Computed values

With PBEsol, we obtain for Ti2AuB2 in Cmmm a resistivity at 300 K of 17 μΩ cm.
Calculations on Cu2GaZn3 in P-4m2 (on the lattice of Cu2GaAl3) with r2SCAN yield a resistivity at 300 K of 7 μΩ cm.
Calculations on NiAgIn4 in P4/mmm with r2SCAN yield a resistivity at 300 K of 8 μΩ cm.
With PBEsol, we obtain for BaAgSi3 in I4mm a resistivity at 300 K of 17 μΩ cm.
Calculations on Au$_3$Ni in P6$_3$/mmc, no. 194 with PBEsol yield a resistivity at 300 K of 5 μΩ cm.
With PBEsol, we obtain for BaMgZn2 in Fm-3m a resistivity at 300 K of 66 μΩ cm.
With r2SCAN, we obtain for CoNiB$_2$ in Amm2, no. 38 a resistivity at 300 K of 15 μΩ cm.
With r2SCAN, we obtain for Sc$_6$Sn$_2$O in Fm$\bar{3}$m, no. 225 (remark: doubtful) a resistivity at 300 K of 100 μΩ cm.
With PBEsol, we obtain for SrMgCuSi$_2$ in I$\bar{4}$m2, no. 119 a resistivity at 300 K of 12 μΩ cm.
Calculations on BaRhIrAl$_2$ in I$\bar{4}$m2, no. 119 (lattice fixed to that of BaRhIrSn$_2$) with r2SCAN yield a resistivity at 300 K of 41 μΩ cm.
With PBEsol, we obtain for MgTiGa$_2$ in P4/mmm, no. 123 a resistivity at 300 K of 10 μΩ cm.
With r2SCAN, we obtain for TaRh in P2$_1$/m, no. 11 a resistivity at 300 K of 24 μΩ cm.